Simulation summary

With DFT (LDA), we obtain for ReSe₄W (#187) a density of states within about 0.2 eV of the Fermi level of 0.584 states/eV per atom and a largest spin moment on one atom of 0.000 μB. With optB88-vdW, we obtain for Mn6AlGaC2 (Fm-3m) (spins ferromagnetic) a density of states within about 0.2 eV of the Fermi level of 0.761 states/eV per atom, a spin polarisation near the Fermi level of -39.36 % and a largest spin moment on one atom of 1.324 μB.